DFT results

Calculations on a Ga atom (bonded to 4 O; to 5 O without the defect; 2.49 Å from the defect) at an O vacancy holding two H (charge 0; as two H on metals; the missing O was bonded to 2 Ga and 1 Zn; nearest metals Ga at 1.9 Å, Zn at 2.1 Å, Ga at 2.5 Å, Ga at 3.1 Å and Zn at 3.4 Å) in non-crystalline InGaZnO4 with DFT (r2SCAN) (remark: such values missed their lab check; a learned potential made the glass) yield a ⁷¹Ga quadrupole coupling constant (C_Q) of 9.8 MHz and a η_Q of 0.61.